Task: estimate the r²SCAN result for AmTiO3Cl in C2/m.
Answer: energy above hull 0.0 meV/atom, cohesive energy 5.96 eV/atom, density 6.61 g/cm³ and formation energy with spin-orbit coupling -3.184 eV/atom

Q: What does r²SCAN give for triclinic CaMg3Si3O10 in P-1, triclinic?
A: The electron mass (at 17° from [1−10]) is 0.47 m_e and the electron mass (across that direction) is 0.44 m_e.

Q: What does r²SCAN+rVV10 give for TiNbSe4 in P2/m?
A: The volume is 22.6 Å³/atom.

Task: estimate the r²SCAN result for tetragonal TiMo2B2 in P4/mbm, tetragonal.
Answer: elastic constant (C11) 572 GPa, elastic constant (C12) 121 GPa, elastic constant (C13) 147 GPa, elastic constant (C33) 545 GPa, elastic constant (C44) 210 GPa and elastic constant (C66) 179 GPa

Task: estimate the r²SCAN+rVV10 result for Ta3NbMoS10 in R3m.
Answer: log moment slope with log volume 0.60 and hydrostatic bulk modulus 38.6 GPa

Task: estimate the r²SCAN result for tetragonal Cu6AlSi in P4/mmm, tetragonal (remark: metallic, and in good metals electrons carry most of the heat).
Answer: bulk over shear modulus 2.51, longitudinal sound speed 5.65 km/s, transverse sound speed 2.88 km/s, mean sound speed 3.23 km/s, Debye temperature 422 K and minimum lattice thermal conductivity 1.2 W/(m K)

Task: estimate the HSE06 result for triclinic CuICl in P-1, triclinic.
Answer: sizes of the largest moments within atomic spheres (Cu) 0.52 μB and sizes of the largest moments within atomic spheres (I) 0.18 μB

Q: What does HSE06 give for Bi6GaO12 in R-3?
A: The theoretical band gap is 0.00 eV.